* tetragonal Sr$_2$TiNbO$_6$ (P4/mmm, No. 123), -1.6% uniaxial strain along [001]: DFT-r2SCAN DOS near E$_F$ (about ±0.2 eV) 0.197 states/eV per atom
* tetragonal HfCoNiSi$_2$ (I$\bar{4}$m2, No. 119), +1% uniaxial strain along [110], other dimensions held: DFT-PBEsol DOS near E$_F$ (about ±0.2 eV) 0.668 states/eV per atom, degree of spin polarisation around E$_F$ 3.27 %, largest on-site spin moment 0.369 μB, ΔE vs. the undeformed cell 0.955 meV/atom, uniaxial tensile stress (negative in compression) 2.846 GPa
* NaCl-type boron arsenide: DFT-PBE DOS near E$_F$ (about ±0.2 eV) 0.389 states/eV per atom, ⟨v$_F$⟩ 12.15 10⁵ m/s
* rhombohedral HgZnS$_2$ (R$\bar{3}$m, No. 166), on the lattice of CdZnS2: DFT-PBE DOS near E$_F$ (about ±0.2 eV) 0.284 states/eV per atom, ⟨v$_F$⟩ 4.211 10⁵ m/s
* orthorhombic PtPdSi$_2$ (Pmn2$_1$, No. 31), +2.4% uniaxial strain along [100]: DFT-PBE DOS near E$_F$ (about ±0.2 eV) 0.240 states/eV per atom, ΔE vs. the undeformed cell 3.179 meV/atom, uniaxial tensile stress (negative in compression) 2.687 GPa
* Cr3Si-type Nb$_3$Pt, -1.5% biaxial strain in the (111) plane: DFT-r2SCAN DOS near E$_F$ (about ±0.2 eV) 1.161 states/eV per atom, ΔE vs. the undeformed cell 7.181 meV/atom, average in-plane stress (tensile positive) -4.400 GPa
* hexagonal ZrN (zirconium nitride) (P6$_3$/mmc, No. 194), +0.5% uniaxial strain along [0001]: DFT-r2SCAN DOS near E$_F$ (about ±0.2 eV) 0.270 states/eV per atom, ΔE vs. the undeformed cell 0.510 meV/atom, uniaxial tensile stress (negative in compression) 2.600 GPa
* cubic Ti$_3$Sb (Pm$\bar{3}$n, No. 223), -3% uniaxial strain along [110]: DFT-PBE DOS near E$_F$ (about ±0.2 eV) 1.631 states/eV per atom, ΔE vs. the undeformed cell 2.865 meV/atom, uniaxial tensile stress (negative in compression) -2.183 GPa
* tetragonal Pt$_5$InAs (P4/mmm, No. 123), on the lattice of Pt5InSi: DFT-PBE DOS near E$_F$ (about ±0.2 eV) 0.196 states/eV per atom
* tetragonal TaIrCo$_2$ (P4/mmm, No. 123), at 15 GPa: r2SCAN+rVV10 DOS near E$_F$ (about ±0.2 eV) 0.586 states/eV per atom, ⟨v$_F$⟩ 3.699 10⁵ m/s
* TaNbN2 (P3m1): DFT-r2SCAN DOS near E$_F$ (about ±0.2 eV) 0.234 states/eV per atom, ⟨v$_F$⟩ 3.274 10⁵ m/s
* hexagonal AuGaSeTe (P$\bar{6}$m2, No. 187): PBE+D3 DOS near E$_F$ (about ±0.2 eV) 0.435 states/eV per atom